Ta substituting for one Ti atom 1.0 Å beneath the Si-terminated (021) surface of C49-TiSi2, axis setting a < c < b; rev-vdW-DF2 (remark: the real surface would probably be partly covered by its own adatoms); vertical offset of Ta above the highest atoms of the clean substrate -1.11 Å; shift of Ta from its lattice site 0.06 Å; nearest Ta–Si separation 2.59 Å; nearest Ta–Ti separation 3.24 Å; atoms-in-molecules (AIM) charge of tantalum 0.88 e; maximum host-atom displacement 0.03 Å